First-principles data

When Zn₃P₂S₈ in P-4n2 is calculated with RPBE+D3 (remark: doubtful: it includes the strain energy of another functional's geometry), the formation energy is -0.54 eV per atom. We ran LDA on alpha-germanium monosulfide (remark: doubtful: it includes the strain energy of another functional's geometry) and found that its formation energy is -0.43 eV per atom. As measured, it has a formation enthalpy of -69 kJ/mol, or -0.358 eV/atom (orthorhombic). We ran PBEsol on Ca₄As₂Se in P-6m2 and found that its formation energy is -1.23 eV per atom. We ran PBE on Ga₂B₂SbP₃ in Fmm2 and found that its formation energy is -0.03 eV per atom.